Simulation summary

Crystal; Space group; Theory; Shortest Au–neighbor distance in the first coordination shell [Å]; Maximum distance from Au to its first-shell neighbors [Å]
monoclinic Au8InSn2; C2/m; DFT (PBEsol); 2.873; 3.209
monoclinic Mg2Au3Ag4; C2/m; r2SCAN meta-GGA; 2.821; 2.986
monoclinic AuSn4InSb4; P2; DFT (PBEsol); 2.874; 2.936